{"compound": "clean Ni(111)", "system": "ordered monolayer of the phosphonic acid C18H39O3P (R-PO(OH)2 → RPO3* + H2, R = octadecyl), molecular coverage 3.21 nm⁻², 1 per periodic cell", "method": "r2SCAN+rVV10 on rev-vdW-DF2 geometries", "remark": "not checked against measurements; uncertain by about 0.2 μB", "ΔM_spin of the FM slab upon adsorption [μB per molecule]": 0.4}